DFT results

Zn incorporated on the In sublattice in wurtzite InN was studied in HSE06 hybrid DFT, where its minimum Zn–N interatomic distance in charge state -1 equals 2.08 Å and its Zn dopant offset from the lattice site at q = -1 equals 0.01 Å.